Calculated properties

Formula	Space group	Case	Functional	Remark	Result
WSi3C4	P3m1	+2.25% biaxial strain in the (0001) plane	DFT (LDA)	-	density of states within about 0.4 eV of the Fermi level 0.192 states/eV per atom
Al<sub>3</sub>Ga<sub>3</sub>N<sub>5</sub>As	Cm	+2% biaxial strain in the (010) plane, other dimensions held	DFT-PBE	-	density of states within about 0.4 eV of the Fermi level 0.055 states/eV per atom; energy relative to the unstrained cell 9.355 meV/atom; mean in-plane stress, positive in tension 5.707 GPa
zirconium iron silicide (ZrFe<sub>6</sub>Si<sub>6</sub>)	Cmmm	+0.75% uniaxial strain along [1-100]	DFT-PBE	doubtful	density of states within about 0.4 eV of the Fermi level 0.811 states/eV per atom; largest spin moment on one atom 1.403 μB; energy relative to the unstrained cell 0.630 meV/atom; uniaxial stress, positive in tension 2.090 GPa
ordered WGe<sub>0.5</sub>Si<sub>1.5</sub>	Pm	-3% uniaxial strain along [001]	DFT (LDA)	-	density of states within about 0.4 eV of the Fermi level 0.159 states/eV per atom
GaTa intermetallic	Pmmn	on the lattice of TiTa	revPBE	-	density of states within about 0.4 eV of the Fermi level 0.675 states/eV per atom
Al<sub>3</sub>B<sub>5</sub>N<sub>8</sub>	P3m1	-	r2SCAN+rVV10	-	density of states within about 0.4 eV of the Fermi level 0.157 states/eV per atom
tungsten sulfide (WS<sub>3</sub>)	P6/mmm	-	DFT (LDA)	-	density of states within about 0.4 eV of the Fermi level 0.528 states/eV per atom
Co2Ag3Cu11	P3m1	-	DFT-PBEsol	-	density of states within about 0.4 eV of the Fermi level 0.480 states/eV per atom; spin polarisation near the Fermi level -36.96 %; largest spin moment on one atom 1.642 μB